Computed values

La2C2Se in C2/c; r²SCAN; colour CIELAB (L*): 66; colour CIELAB (a*): 19; colour CIELAB (b*): 34; colour CIELAB (C*): 39
FeAl6 in Cmcm; r²SCAN; colour CIELAB (L*): 83; colour CIELAB (a*): 1; colour CIELAB (b*): -2; colour CIELAB (C*): 2
YbZn11 in I41/amd; r²SCAN; colour CIELAB (L*): 88; colour CIELAB (a*): -2; colour CIELAB (b*): -1; colour CIELAB (C*): 3
HfCu2Al5 in I4/mmm; r²SCAN; colour CIELAB (L*): 81; colour CIELAB (a*): -3; colour CIELAB (b*): 2; colour CIELAB (C*): 3
MnRuRhAl in F-43m; r²SCAN; colour CIELAB (L*): 78; colour CIELAB (a*): 1; colour CIELAB (b*): 3; colour CIELAB (C*): 4
Sr4RhAu in P4/mmm; r²SCAN; colour CIELAB (L*): 81; colour CIELAB (a*): 3; colour CIELAB (b*): 1; colour CIELAB (C*): 4
HfNbAu6 in C2/m; r²SCAN; colour CIELAB (L*): 75; colour CIELAB (a*): 0.00; colour CIELAB (b*): 5; colour CIELAB (C*): 5
CaZn2GaSi in I-4m2; r²SCAN; colour CIELAB (L*): 81; colour CIELAB (a*): 3; colour CIELAB (b*): 3; colour CIELAB (C*): 5